First-principles data

| Crystal | Case | Functional | Remark | Result |
|---|---|---|---|---|
| Zn on Hf's site near the interface of amorphous HfO2 on amorphous In3GaZn2O8 | 5.8 Å into the amorphous HfO2 from interface 2, at a site bonded to 6 O | r2SCAN | one site in one model; a metastable level in HSE06; the same calculation in HSE06 missed its lab check | (0/-1) charge transition level above the VBM of amorphous In3GaZn2O8 0.34 eV; (-1/-2) charge transition level above the VBM of amorphous In3GaZn2O8 0.44 eV |
| a-Al2O3/a-In3GaZn2O8 interface with a nearby oxygen vacancy | interface 2, depth 3.2 Å into a-Al2O3, 3 aluminum neighbors | TASK | one site in one model; one charge is only metastable; a nearby site is lower; a lower state of another sort isn't counted; not converged with the cell's size; a lower structure may be missing; the same calculation in HSE06 missed its lab check | (+2/+1) charge transition level above the VBM of amorphous In3GaZn2O8 3.24 eV; (+2/0) charge transition level above the VBM of amorphous In3GaZn2O8 2.78 eV |